* Mo + I system (two neutral atoms in free space), lowest-energy electronic solution found, vs. two non-interacting atoms: scalar-relativistic Hartree-Fock (remark: not checked against measurements) energy relative to the separated atoms at R = 0.8 Å 646.5 eV, energy relative to the separated atoms at R = 0.9 Å 414.0 eV, energy relative to the separated atoms at R = 1 Å 274.8 eV, energy relative to the separated atoms at R = 1.1 Å 185.9 eV, energy relative to the separated atoms at R = 1.2 Å 127.2 eV, energy relative to the separated atoms at R = 1.3 Å 87.86 eV